Computed values

Pb5HgS6 in P-3m1 | HSE12 | computed smallest valence-to-conduction band gap at the same k-point 1.142 eV
YAgS$_2$ in Pmm2, on the lattice of YAgSe2 | HSE06 hybrid DFT | computed smallest valence-to-conduction band gap at the same k-point 1.761 eV